Calculated properties

[PBEsol on HSE06 geometries] C in Fd-3m, As on C's site next to N on C's site, charge +1, spin 1/2, about Cs symmetry: sum of As atomic spin populations = 0.01 electrons, sum of C atomic spin populations = 0.82 electrons, sum of N atomic spin populations = 0.17 electrons